DFT results

According to GGA-PBE, fcc Cu (remark: doubtful) has a density of 8.885 g/cm^3. Measurements on it find a density of 8.9 g/cm³ (fcc, 298 K).